Si0.5Ge0.5(100)-2×1:H (one per dimer atom) + O (19.6 per nm²), recoil ejection of OH from the surface, kick along the outward normal to the group OH as a whole, which has 1 O-Si bond to the surface and whose O lies 1.43 Å below the highest atom, 1.22 nm² cell at 0 K | r2SCAN+rVV10 on r2SCAN geometries (remark: not checked against measurements) | single-point removal energy of neutral OH with no geometry optimization: 5.94 eV
bare p(2×2) buckled-dimer (100) surface of germanium modified by adding 0.8 oxygen atoms per square nanometer, recoil ejection of Ge from the surface, kick along the outward normal to the Ge atom, which has 2 Ge-Ge and 1 Ge-O bonds to the surface and lies 0.07 Å below the highest atom, 1.28 nm² cell at 0 K | RPBE on r2SCAN geometries (remark: the same calculation in r2SCAN missed its lab check on differences between elements' cohesive energies) | unrelaxed binding energy of Ge (cost of removal as a neutral atom, all atoms fixed): 4.83 eV
initially bare β-Si3N4(10-10), then modified (added HF: 0.8 per nm²), recoil ejection of SiF from the surface, kick along the outward normal to the group SiF as a whole, which has 3 Si-N bonds to the surface and whose Si lies 1.58 Å below the highest atom, 1.32 nm² cell at 0 K | HSE06 on r2SCAN geometries (remark: not checked against measurements) | single-point removal energy of neutral SiF with no geometry optimization: 12.94 eV
hydroxylated α-Al2O3(0001), with 5.1 terminal OH and 5.1 bridging OH per nm², recoil ejection of Al(OH) from the surface, kick along the outward normal to the group Al(OH) as a whole, which has 3 Al-O bonds to the surface and whose Al lies 2.31 Å below the highest atom, 1.37 nm² cell at 0 K | HSE06 on r2SCAN geometries (remark: not checked against measurements) | single-point removal energy of neutral Al(OH) with no geometry optimization: 10.84 eV
initially bare MgO(100), then modified (O replaced by 2 F: 0.7 per nm²), recoil ejection of F from the surface, kick along the outward normal to the F atom, which has 2 F-Mg bonds to the surface and is outermost, 1.41 nm² cell at 0 K | RPBE on r2SCAN geometries (remark: not checked against measurements) | unrelaxed binding energy of F (cost of removal as a neutral atom, all atoms fixed): 6.53 eV
surface-fluorinated monoclinic ZrO2(-111) (F areal density 18.0 nm⁻²), recoil ejection of ZrF from the surface, kick along the outward normal to the group ZrF as a whole with ligands that it shared with its neighbours, which has 3 Zr-O, 3 Zr-F and 1 F-Zr bonds to the surface and whose Zr lies 2.30 Å below the highest atom, 1.33 nm² cell at 0 K | PBEsol on r2SCAN geometries (remark: not checked against measurements) | single-point removal energy of neutral ZrF with no geometry optimization: 18.90 eV
amorphous SiO2 with 1.4 free OH per nm², recoil ejection of Si(OH) from the surface, kick along the outward normal to the group Si(OH) as a whole, which has 3 Si-O bonds to the surface and whose Si lies 1.05 Å below the highest atom, 1.45 nm² cell at 0 K | r2SCAN meta-GGA (remark: not checked against measurements; a learned potential made the glass) | single-point removal energy of neutral Si(OH) with no geometry optimization: 15.08 eV
initially bare Mo(110), then modified (added H: 21.5 per nm²), recoil ejection of MoH from the surface, kick along the outward normal to the group MoH as a whole with ligands that it shared with its neighbours, which has 10 Mo-Mo, 3 Mo-H and 1 H-Mo bonds to the surface and whose Mo lies 1.17 Å below the highest atom, 0.84 nm² cell at 0 K | r2SCAN+rVV10 on r2SCAN geometries (remark: the same calculation in r2SCAN missed its lab check on differences between elements' cohesive energies) | single-point removal energy of neutral MoH with no geometry optimization: 9.49 eV
HCl-treated Si(110) (starting termination of one H per top Si, uptake of 1.6 HCl per nm²), recoil ejection of Cl from the surface, kick along the outward normal to the Cl atom, which has 1 Cl-Si bond to the surface and is outermost, 1.25 nm² cell at 0 K | r2SCAN meta-GGA (remark: this method missed its lab check on differences between elements' cohesive energies) | unrelaxed binding energy of Cl (cost of removal as a neutral atom, all atoms fixed): 4.47 eV